| Compound | Symmetry | Theory | Formation energy per atom [eV/atom] |
|---|---|---|---|
| orthorhombic BeCdSeS | No. 25 | DFT (LDA) | -0.72 |